Ag4Cd2SnPbTe8 (space group Amm2) was studied in PBEsol, where its E_mix (ref. Ag2CdSnTe4 and Ag2CdPbTe4, both I-42m) equals 1.165 meV/atom.